Simulation summary

Task: estimate the PBEsol ΔSCF on r²SCAN+rVV10 geometries result for a surface Hf atom (bonded to 6 O, and to 2 F of the adsorbate; 0.8 Å below the adsorbate-free surface's top heavy atom) beside the adsorbed product of the step WF5* → WF4* + F* (earlier: WF6 dissociates at its bond to F) on pristine monoclinic HfO2(-111) (0.76 nm⁻² coverage) (remark: its lab check passed, but had no case like this; the product may have lower forms; less sure for a transition metal in a compound).
Answer: core-level Hf 4f7/2 binding-energy shift (relative to the substrate's own line) 0.44 eV